Relaxed structures from a DFT study of acetylacetone (enol) adsorbed on bare diamond(100), with symmetric dimers (2×1)

They can include metastable forms and reference structures, such as a clean host or a free molecule. Learned potentials proposed many of the starting structures, and made any amorphous part.

A slab (C133H24O2), relaxed in r2SCAN+rVV10 with the first 64 atoms held:
159
Lattice="10.0616 0 0 0 10.0616 0 0 0 28" pbc="T T F"
H 0.001 0.067 5
H 2.516 0.067 5
H 5.032 0.066 5
H 7.547 0.067 5
H 0.001 2.549 5.038
H 2.516 2.549 5.038
H 5.032 2.549 5.038
H 7.547 2.549 5.038
H 0 5.096 5.001
H 2.516 5.096 5.001
H 5.031 5.096 5.001
H 7.546 5.096 5.001
H 0 7.579 5.038
H 2.516 7.579 5.038
H 5.031 7.579 5.038
H 7.546 7.579 5.038
C 0.001 0.481 6.013
C 2.516 0.481 6.013
C 5.032 0.481 6.013
C 7.547 0.481 6.013
C 0.001 2.103 6.038
C 2.516 2.103 6.038
C 5.032 2.103 6.038
C 7.547 2.103 6.038
C 0.001 5.511 6.014
C 2.516 5.511 6.014
C 5.031 5.511 6.014
C 7.547 5.511 6.014
C 0 7.133 6.038
C 2.516 7.133 6.038
C 5.031 7.133 6.038
C 7.547 7.133 6.038
C 1.258 0.115 6.818
C 3.774 0.115 6.818
C 6.289 0.115 6.818
C 8.805 0.115 6.818
C 1.258 5.146 6.818
C 3.774 5.146 6.818
C 6.289 5.146 6.818
C 8.804 5.146 6.818
C 1.258 2.451 6.853
C 3.774 2.451 6.853
C 6.289 2.451 6.853
C 8.805 2.451 6.853
C 1.258 7.481 6.852
C 3.774 7.481 6.853
C 6.289 7.481 6.853
C 8.804 7.481 6.853
C 1.258 3.819 7.641
C 3.774 3.819 7.641
C 6.289 3.819 7.641
C 8.804 3.819 7.641
C 1.258 8.85 7.641
C 3.774 8.85 7.641
C 6.289 8.85 7.641
C 8.804 8.85 7.641
C 1.258 1.255 7.83
C 3.774 1.255 7.829
C 6.289 1.255 7.83
C 8.805 1.255 7.829
C 1.258 6.286 7.829
C 3.774 6.286 7.83
C 6.289 6.286 7.83
C 8.804 6.286 7.83
C 0.001 3.822 8.565
C 2.514 3.821 8.562
C 5.03 3.82 8.559
C 7.549 3.819 8.56
C 5.032 8.848 8.567
C 7.546 8.848 8.566
C 10.058 8.85 8.572
C 2.52 8.851 8.573
C 0.001 1.257 8.681
C 2.517 1.256 8.683
C 5.029 1.258 8.677
C 7.548 1.257 8.676
C 2.519 6.294 8.687
C 5.03 6.289 8.68
C 7.548 6.288 8.68
C 10.059 6.292 8.687
C 0.001 2.565 9.437
C 2.515 2.565 9.436
C 5.03 2.565 9.432
C 7.548 2.563 9.433
C 5.038 7.59 9.446
C 7.539 7.589 9.445
C 2.528 7.601 9.46
C 10.05 7.596 9.459
C 0.001 0.014 9.601
C 2.519 0.011 9.607
C 5.029 0.016 9.591
C 7.547 0.015 9.589
C -0.001 5.046 9.6
C 2.515 5.045 9.595
C 5.031 5.039 9.585
C 7.549 5.039 9.587
C 1.258 2.567 10.273
C 3.773 2.57 10.269
C 6.29 2.565 10.266
C 8.805 2.566 10.271
C 1.258 7.6 10.285
C 3.808 7.602 10.312
C 6.289 7.582 10.29
C 8.77 7.599 10.309
C 1.26 0.013 10.547
C 6.283 0.007 10.51
C 8.803 0.017 10.535
C 1.256 5.046 10.542
C 3.772 5.045 10.524
C 6.294 5.039 10.513
C 8.801 5.045 10.537
C 3.782 0.013 10.551
C 1.259 1.379 11.329
C 3.775 1.382 11.322
C 6.288 1.372 11.317
C 8.804 1.379 11.322
C 3.774 3.714 11.343
C 6.291 3.711 11.339
C 1.257 6.409 11.33
C 3.793 6.407 11.303
C 6.287 6.395 11.282
C 8.78 6.408 11.333
C 6.285 8.718 11.277
C 1.257 3.711 11.352
C 8.803 3.71 11.35
C 1.26 8.739 11.36
C 3.812 8.742 11.397
C 8.78 8.754 11.358
C 0 1.849 12.01
C 7.544 1.846 12.007
C 2.518 1.853 12.009
C 5.033 1.86 11.991
C -0.001 3.225 12.023
C 2.518 3.228 12.021
C 5.034 3.233 12.015
C 7.544 3.221 12.013
C 2.529 6.874 12.001
C 10.049 6.885 12.005
C 2.53 8.251 12.034
C 10.05 8.262 12.029
C 5.048 6.717 12.096
C 7.519 6.783 12.128
C 7.503 8.399 12.121
C 5.101 8.329 12.191
H 5.048 6.248 13.074
O 7.508 6.384 13.476
C 7.153 8.772 13.54
C 5.586 8.724 13.644
H 4.834 0.677 13.798
H 7.662 9.626 13.983
C 7.127 7.459 14.349
C 4.825 9.8 14.357
O 5.705 7.557 14.532
H 3.785 9.49 14.488
H 5.262 9.98 15.339
H 8.926 7.283 15.476
C 7.849 7.276 15.647
H 7.566 6.319 16.085
H 7.58 8.074 16.338
